DFT results

V-Cr-Fe compound V4CrFe3 (C2, no. 5) by r2SCAN meta-GGA (remark: doubtful: the cell and its end members may not have kept one structure) => ΔE_mix vs. Imma VCr and Imma VFe 122.4 meV per atom